Task: estimate the DFT (r2SCAN) result for Si: silicon with 1 F and 2 Si added, structure 11c093.
Answer: energy change from the start -1.86 eV